Calculated properties

With HISS, we obtain for near-interface trivalent silicon (two Si back bonds, one O back bond), HfO$_2$/SiO$_2$ bilayer on Si(001) (0.6 Å into the Si from interface 1, the upper (001) face of Si against SiO2, total charge +1, reaction: Si-H + H on an anion → bare Si + H2) (remark: one path at one site in one model; the same calculation in HSE06 missed its lab check) an energy of the initial state with respect to a lone neutral dangling bond, a free H$_2$ molecule and a hole at the Si VBM of -0.64 eV, a transition-state energy relative to the isolated neutral dangling bond, gas-phase H$_2$ and a hole at the Si valence-band maximum of -0.28 eV and an energy of the reaction end point, taking the isolated charge-neutral dangling bond plus H$_2$(g) plus a hole at the silicon VBM as zero of -0.47 eV.